Calculations on WMo3Te8 (Pmm2) with rev-vdW-DF2 yield a theoretical direct gap E_g,dir of 0.781 eV.
Calculations on RbLiF2 (C2/c) with PBEsol yield a theoretical direct gap E_g,dir of 6.389 eV.
With PBE, we obtain for ordered ScGa0.5Al0.5O3 (No. 8) a theoretical direct gap E_g,dir of 3.710 eV.
Calculations on Ge3Si3N8 (P-6) (-2.25% biaxial strain in the (0001) plane, other dimensions held) with PBEsol yield a theoretical direct gap E_g,dir of 3.460 eV.
With HSE06@PBE, we obtain for ordered Ge0.25Si0.75 (No. 8) a theoretical direct gap E_g,dir of 1.284 eV.
With PBEsol, we obtain for HfSnO4 (P4/nbm) a theoretical direct gap E_g,dir of 2.951 eV.
With GW (G0W0 from LDA), we obtain for CuLiO2 (No. 12) (at 5 GPa) a theoretical direct gap E_g,dir of 1.985 eV.
Calculations on ordered Hf0.75Zr0.25O2 (No. 38) (+0.8% uniaxial strain parallel to [100]) with HSE06@PBE yield a theoretical direct gap E_g,dir of 6.439 eV.
Calculations on ordered ZnS0.5Se0.5 (No. 156) with PBE0@PBE yield a theoretical direct gap E_g,dir of 3.181 eV.
With HSE06@PBE, we obtain for AlO3Y (No. 148) (+1% isotropic strain within the (0001) plane) a theoretical direct gap E_g,dir of 6.628 eV.
With r²SCAN, we obtain for GeHfO3 (No. 221) (fixed GeTiO3 cell) a theoretical direct gap E_g,dir of 2.182 eV.
With HSEsol, we obtain for ordered Na0.5Li0.5H (No. 123) ((001) plane strained biaxially by +2%, remaining dimensions unchanged) a theoretical direct gap E_g,dir of 4.810 eV.